InGaZnO4 (amorphous, low density, 5.53 g/cm³), O atom (bonded to 3 Ga; 2.57 Å from the defect) at an O vacancy (charge +2; the missing O was bonded to 2 Ga and 2 Zn; nearest metals Zn at 2.1 Å, Ga at 2.3 Å, Ga at 2.4 Å, Zn at 2.4 Å and Ga at 2.9 Å) | DFT-r2SCAN (remark: not checked against measurements; a learned potential made the glass; without the cell's charged background, about 0.2 eV higher per unit of positive charge; with the core hole its sign may differ) | O 1s binding energy shift without final-state effects, relative to the O average in the defect-free film 1.37 eV | initial-state contribution to the O 1s binding energy shift, referenced to the same atom with no defect present 0.89 eV